Q: What does RPBE on rescaled r2SCAN geometries give for B trapped at a vacancy of Si in TaSi2 (space group P6222) (remark: not checked against measurements)?
A: The log10 of the vacancy concentration per host atom required to trap 50% of the B at 100 °C is -29.3, the log10 of the vacancy concentration per host atom required to trap 50% of the B at 400 °C is -16.8 and the log10 of the vacancy concentration per host atom required to trap 50% of the B at 800 °C is -11.1.

Q: What does RPBE on rescaled r2SCAN geometries give for B trapped at a vacancy of W in WN (space group Pm-3m) (remark: not checked against measurements)?
A: The log10 of the vacancy concentration per host atom required to trap 50% of the B at 100 °C is -12.2, the log10 of the vacancy concentration per host atom required to trap 50% of the B at 400 °C is -7.5 and the log10 of the vacancy concentration per host atom required to trap 50% of the B at 800 °C is -5.4.

Task: estimate the r2SCAN+rVV10 on rescaled r2SCAN geometries result for B at a vacancy trap on the Al sublattice of NbAl3 (niobium trialuminide) (space group I4/mmm) (most stable of the nonequivalent Al vacancy sites) (remark: not checked against measurements).
Answer: log10 of the vacancy concentration per host atom required to trap 50% of the B at 100 °C -32.7, log10 of the vacancy concentration per host atom required to trap 50% of the B at 400 °C -18.8 and log10 of the vacancy concentration per host atom required to trap 50% of the B at 800 °C -12.5

Task: estimate the RPBE on rescaled r2SCAN geometries result for B at a vacancy trap on the Ir sublattice of IrO2 (iridium dioxide) (space group P42/mnm) (remark: not checked against measurements).
Answer: log10 of the vacancy concentration per host atom required to trap 50% of the B at 100 °C -54.6, log10 of the vacancy concentration per host atom required to trap 50% of the B at 400 °C -30.6 and log10 of the vacancy concentration per host atom required to trap 50% of the B at 800 °C -19.5